Crystal, Symmetry, System, Method, Remark, Electron band mass [mₑ], experiment
trigonal O8SrZn7, "P3m1, #156", keeping the CaZn7O8 lattice, MS0, -, 0.20, -
K2Ba2SbBi, P4mm, -, PBEsol, -, 0.23, -
rhombohedral AlGa3O8Zn2, "R-3m, #166", under +3.6% shear between [1-100] and [0001], LDA, -, 0.27, -
In3Ga4P6As, R3m, +3% biaxial strain in the (0001) plane, LDA, -, 0.06, -
monoclinic F3In2P3Sc2, "C2, #5", under uniaxial strain of +3% in the [010] direction, PBEsol, -, 0.23, -
monoclinic AsNa2O4Y, "P2/m, #10", -, HSE06, -, 0.46, -
Mg3OSe2, Immm, -, MS0, -, 0.22, -
MgCd2ZnTe4, P-42m, -, r2SCAN, -, 0.13, -
trigonal Ga7InS3Se5, "P3m1, #156", -, rev-vdW-DF2, -, 0.13, -
tetragonal O6Pb2ScTa, "P4/mmm, #123", -, mBJ, doubtful, 0.57, -
triclinic O7P4Se, "P-1, #2", 2 GPa, TASK, -, 0.99, -
rhombohedral CdPb3Te4, "R-3m, #166", +2.4% (0001) biaxial strain, PBEsol, -, 0.13, -
Bi2O3, P-421c, "+1% biaxial strain in the (001) plane, other dimensions held", r2SCAN, -, 0.36, -
CsKOsO4, I-4, -, PBEsol, -, 3.31, -
monoclinic C7F5N, "Pc, #7", -, r²SCAN+D3(BJ), doubtful, 5.63, -
triclinic C20H10N2, "P-1, #2", -, r²SCAN+D3(BJ), -, 3.05, -
trigonal Ge6SSe3Te2, "P3m1, #156", +3% (0001) biaxial strain, PBEsol, doubtful: the gap is so narrow that the bands may be inverted, 0.17, -
GeIF3, Cmc21, at 3 GPa, r²SCAN+rVV10, -, 0.50, -
trigonal CdCl6CsIn, "P312, #149", -, LDA, -, 0.70, -
brannerite-type O6V2Zn, "C2/m, #12", -, PBEsol, doubtful, 1.64, -
trigonal Bi2N2O2Si, "P-3m1, #164", keeping the Bi2CN2O2 lattice, r2SCAN, -, 0.63, -
coesite (O2Si), -, +0.8% (010) biaxial strain, PBEsol, -, 0.47, "O2Si (amorphous): electron mass = 0.5 m_e (film, tunnelling effective mass, thermally grown thin oxide, Fowler-Nordheim tunnelling)"
WMoAs2Br2, P3m1, -, r²SCAN+rVV10, -, 0.51, -
rhombohedral Ga2GeO6Zn, "R3, #146", -, WC, -, 0.22, -